Simulation summary

Q: What does PBE0-D3(BJ) give for the gas-phase reaction As(OEt)3 → As(OEt)2 + OEt?
A: The d(As-O) to the leaving ligand in the reactant is 1.790 Å, the sum of Wiberg-Mayer bond orders to the leaving ligand is 0.77, the relaxed force constant of the cleaved bond, before cleavage is 328 N/m, the QTAIM charge of the leaving ligand in the reactant is -0.61 e and the bond snapping energy (electronic, unrelaxed fragments) is 334 kJ/mol.